| Compound | Symmetry | Case | Functional | Remark | Result |
|---|---|---|---|---|---|
| GaBNP | P3m1 | -1.5% biaxial strain in the (10-10) plane | rev-vdW-DF2 | - | E_strained − E_unstrained 7.290 meV per atom; mean in-plane stress σ_∥ (positive = tensile) -6.504 GPa |
| Cs2CoS2F | P-3m1 | +0.75% uniaxial strain along [0001] | LDA | - | E_strained − E_unstrained 0.354 meV per atom; uniaxial stress (+ tensile, − compressive) 0.739 GPa |
| Mn | R-3m | +2% biaxial strain in the (0001) plane | PET-OMAD-S (machine-learned potential) | - | E_strained − E_unstrained 12.80 meV per atom; mean in-plane stress σ_∥ (positive = tensile) 9.227 GPa |
| PtAu4 | I4/m | -1.5% biaxial strain in the (100) plane | EAM (force field) | - | E_strained − E_unstrained 3.542 meV per atom; mean in-plane stress σ_∥ (positive = tensile) -2.259 GPa |
| MnP-type NiSi | Pnma | +2.25% uniaxial strain along [010], other dimensions held | MACE-MPA-0 (machine-learned potential) | - | E_strained − E_unstrained 3.101 meV per atom; uniaxial stress (+ tensile, − compressive) 3.550 GPa |
| Cd5HgSe4Te2 | P3m1 | +1.5% uniaxial strain along [11-20] | MACE-MPA-0+D3(BJ) (machine-learned potential) | - | E_strained − E_unstrained 0.700 meV per atom; uniaxial stress (+ tensile, − compressive) 0.479 GPa |
| CsCl-type PdAl | - | -1.2% biaxial strain in the (001) plane | PBEsol | doubtful: the k-mesh, or the interpolation on it, may be too coarse | E_strained − E_unstrained 0.769 meV per atom; mean in-plane stress σ_∥ (positive = tensile) -1.272 GPa |
| ScTlSnBr6 | P312 | +1.5% uniaxial strain along [1-100] | r²SCAN | - | E_strained − E_unstrained 0.247 meV per atom; uniaxial stress (+ tensile, − compressive) 0.152 GPa |
| Ba4P2O | Cmce | +1% biaxial strain in the (001) plane | PBEsol | - | E_strained − E_unstrained 1.078 meV per atom; mean in-plane stress σ_∥ (positive = tensile) 0.561 GPa |
| KBrCl2 | R-3m | +3% shear strain between [1-100] and [0001] | LDA | - | E_strained − E_unstrained -0.026 meV per atom; shearing stress (τ) -0.015 GPa |
| Sr3Sc2O5S | P4/mmm | +2.25% biaxial strain in the (001) plane | PBEsol | - | E_strained − E_unstrained 11.46 meV per atom; mean in-plane stress σ_∥ (positive = tensile) 5.027 GPa |
| 2H-WSe2 | - | +1% uniaxial strain along [11-20] | MACE-MPA-0+D3(BJ) (machine-learned potential) | - | E_strained − E_unstrained 1.156 meV per atom; uniaxial stress (+ tensile, − compressive) 1.765 GPa |
| Pb3CdSnS5 | R3m | -1% uniaxial strain along [0001] | PBEsol | - | E_strained − E_unstrained 0.422 meV per atom; uniaxial stress (+ tensile, − compressive) -0.557 GPa |
| ordered Mg0.5Zn0.5Se | R-3m | +2% biaxial strain in the (0001) plane | PBEsol | - | E_strained − E_unstrained 6.600 meV per atom; mean in-plane stress σ_∥ (positive = tensile) 2.752 GPa |
| Hf3PtSe8 | P-3m1 | -1.6% biaxial strain in the (0001) plane | r2SCAN+D3(BJ) | - | E_strained − E_unstrained 6.313 meV per atom; mean in-plane stress σ_∥ (positive = tensile) -2.655 GPa |
| BeZn3Te4 | I-42m | -1% biaxial strain in the (001) plane | PBEsol | - | E_strained − E_unstrained 1.267 meV per atom; mean in-plane stress σ_∥ (positive = tensile) -0.781 GPa |